* (001)-oriented monoclinic HfO2 with an aminated surface of 3.8 NH2 bridges and 3.8 OH bridges per nm², reaction MoO2Cl2 → MoO2Cl(H)* + Cl* (addition of the surface's O-H to its oxo ligand, with what it took from the surface in brackets, in which further bonds part too), 1.06 nm² cell, gas at 10 Pa: transition-state theory on optB88-vdW//r²SCAN+rVV10 (remark: r2SCAN+rVV10 missed its lab check on sticking probabilities; a lower path may exist; other bonds change too; the product can fall back, so it assumes a further step that takes 1 s; the saddle may be that of another motion; the slab has a lower form; with estimated vibrations) base-10 logarithm of the per-site net rate in s⁻¹ at 150 °C, assuming no competing reactions -1.4, base-10 logarithm of the per-site net rate in s⁻¹ at 250 °C, assuming no competing reactions -1.2, base-10 logarithm of the per-site net rate in s⁻¹ at 350 °C, assuming no competing reactions -2.1, base-10 logarithm of the per-site net rate in s⁻¹ at 450 °C, assuming no competing reactions -3.7
* TiN(111) ending in a complete oxygen layer at the would-be nitrogen sites, with every third O atom bonded to H, reaction O-H* + Ru(C6H6)(chd) → O-Ru(chd)(C6H6·H)* (Ru(C6H6)(chd) = (benzene)(1,3-cyclohexadiene)ruthenium), 0.93 nm² cell: r²SCAN+rVV10 newly formed H-C bond length in the product 1.09 Å, newly formed Ru-O bond length in the product 2.23 Å
* clean W(110), MoCl5 adsorbed on a full inhibitor layer of phenylphosphonic acid (bound by PhPO3H2 → PC6H6O3* + ½ H2; 2.0 per nm²), less one molecule per cell,, 1.48 nm² cell: transition-state theory on optB88-vdW//r²SCAN+rVV10 (remark: not checked against measurements; with estimated vibrations) Arrhenius activation energy for molecular desorption (400 °C) 5.97 eV, 250 °C rate constant for desorption as the intact molecule, as log10(k/s⁻¹) -38.9, 400 °C rate constant for desorption as the intact molecule, as log10(k/s⁻¹) -26.1, 550 °C rate constant for desorption as the intact molecule, as log10(k/s⁻¹) -17.9
* amorphous SiO2 surface with an OH density of 4.1 nm⁻², reaction O-[C5H10F3Si]* + HfCl4 → O-HfCl3* + [C5H10F3Si]Cl at a full inhibitor layer of (dimethylamino)dimethyl(3,3,3-trifluoropropyl)silane (bound by SiMe2(C2H4CF3)(NMe2) + H* → SiC5H10F3* + C2H7N; 2.1 per nm²), 1.45 nm² cell, gas at 10 Pa: transition-state theory on r²SCAN+rVV10 (remark: not checked against measurements; one patch of a glass that a learned potential made; the slab has a lower form; with estimated vibrations) log10(A / s⁻¹) for the reaction from the adsorbed state at 250 °C 13.1, log10(k/s⁻¹) from the adsorbed state at 250 °C -6.2